Calculated properties

otherwise clean Si(001)-2×1, reaction SiCl2* → SiCl* + Cl* (decomposition of an adsorbed fragment; the group's Cl moves to a surface Si atom that is two bonds from its site) bridging the two atoms of one dimer (Si and Si), 2.36 nm² cell by r2SCAN+rVV10 (remark: a state with two lone dangling bonds may have a lower, spin-polarized form) → ZPE(final state) − ZPE(initial state) -0.01 eV
silanol-terminated alpha-cristobalite SiO2 (101) surface, 4.9 OH nm⁻², all single silanols, etch step (*O)2SiF2 + HCl(g) + H2O(g) → (*O)SiClF2 + *OH + H2O(g) (HCl breaking the Si-O back bond, with H2O as the proton's relay; once the site has reacted with 1 HF), 1.63 nm² cell by r2SCAN+rVV10 → ZPE(separated products) − ZPE(separated reactants) 0.13 eV